Computed values

TiCuSb [I4/mmm] by r2SCAN => NN Cu–Sb separation 2.72 Å, NN Ti–Sb separation 2.73 Å
CdSbO2I [P2_1/m] by r2SCAN => NN Sb–O separation 2.01 Å, NN Cd–O separation 2.28 Å, NN Cd–I separation 3.02 Å
Rb3Sc2UTe6 [C2/m] by r2SCAN+rVV10 => NN Sc–Te separation 2.98 Å, NN U–Te separation 3.15 Å, NN Rb–Te separation 3.52 Å
BaSeCl [Immm] by r2SCAN+rVV10 => shortest Se–Se bond length 2.41 Å, NN Ba–Cl separation 3.12 Å